At the r²SCAN level, CaAgRhF6 [P42nm] shows a ⟨q_Bader⟩(Ag) of 0.83 e, a ⟨q_Bader⟩(Ca) of 1.71 e, a ⟨q_Bader⟩(Rh) of 1.68 e and a ⟨q_Bader⟩(F) of -0.70 e. According to r²SCAN, ordered Ti2Ge0.5Si0.5 [P4/mcc] has a ⟨q_Bader⟩(Ti) of 0.82 e, a ⟨q_Bader⟩(Ge) of -1.56 e and a ⟨q_Bader⟩(Si) of -1.73 e. At the r²SCAN level, MnNi2Rh [I-4m2] shows a ⟨q_Bader⟩(Mn) of 0.77 e, a ⟨q_Bader⟩(Ni) of -0.09 e and a ⟨q_Bader⟩(Rh) of -0.59 e. According to r²SCAN, Al2 Co1 Y1 [Cmcm] has a ⟨q_Bader⟩(Y) of 1.59 e, a ⟨q_Bader⟩(Co) of -3.31 e and a ⟨q_Bader⟩(Al) of 0.86 e.